Calculations on a neutral Nb vacancy in Ta7Nb (space group Im-3m) (32-atom cell) with GGA-PBE yield an average displacement of first-nearest-neighbor atoms away from the defect site of -0.149 Å and a max. displacement of host atoms of 0.149 Å.
With GGA-PBEsol, we obtain for a neutral Te vacancy (site 1 of 5) in ordered Sb<sub>2</sub>Te<sub>2.5</sub>Se<sub>0.5</sub> (space group P1) (30-atom cell) an average displacement of first-nearest-neighbor atoms away from the defect site of -0.142 Å and a max. displacement of host atoms of 0.404 Å.